Computed values

When NiFe (C2/m, No. 12) (+0.75% biaxial strain in the (100) plane) is calculated with PBE, the maximum first-shell bond length around iron is 2.582 Å and the strain component in the direction normal to (100) is -0.470 %.

When Fe₂CoNi (Pmmm, No. 47) (+2% biaxial strain in the (001) plane) is calculated with LDA, the maximum first-shell bond length around iron is 2.465 Å and the strain component in the direction normal to (001) is -0.914 %.